Formula, Symmetry, measured, Method, Formation energy [eV per atom]
orthorhombic TiPbO3, No. 38, "TiPbO3 (distorted CaTiO3 type, P4mm): formation enthalpy -286.5 kcal/mol (298 K)", r²SCAN+rVV10, -2.60